First-principles data

| Formula | Space group | System | Functional | Remark | Result |
|---|---|---|---|---|---|
| TaPt2Ag | I4/mmm, #139 | same cell size and shape as HfPt2Ag | r2SCAN meta-GGA | - | mean nearest-neighbour distance 2.844 angstrom; ⟨d⟩ from the Ta site to its 12 NNs 2.862 angstrom |
| TiSe2 | R3m | - | r2SCAN+D3(BJ) | without LO-TO splitting | highest-frequency Γ mode without LO–TO splitting 309 cm⁻¹ |
| CsHF | C2/m, #12 | external pressure of 4.5 GPa | DFT (PBEsol) | - | static k value 6.0 |
| ZrAsSe | Immm | - | DFT (PBEsol) | - | density of states N(E) averaged over approximately EF ± 0.2 eV 0.136 states/eV per atom; G_Hill 69.24 GPa; Young's modulus E in the Hill approximation 170.4 GPa; Poisson's ratio from the Hill-averaged bulk and shear moduli 0.230; longitudinal sound velocity vl (polycrystalline) 5.379 km s⁻¹; speed of sound (shear waves, polycrystal) 3.184 km s⁻¹ |